Computed values

| formula | space group | system | method | density of states within about 0.4 eV of the Fermi level [states/eV per atom] |
|---|---|---|---|---|
| ordered Sn0.375Ge0.375Si0.25 | Pm | Tl substitutional on Sn (TlSn) (next to 2 Ge, 1 Si and 1 Sn), substitution level 1/12 | BLYP | 0.147 |
| WAl5 | P6322 | La substituting for W, 12.5% La | r²SCAN+SOC | 0.285 |
| Al2In4N3P3 | Cm | S substitutional on P (SP) (next to 2 Al and 2 In), substitution level 1/9 | LDA | 0.089 |
| CN3Y8 | R-3m | Ta substitutional on Y (TaY) (next to 3 N), substitution level 1/32 | HSE12s | 0.554 |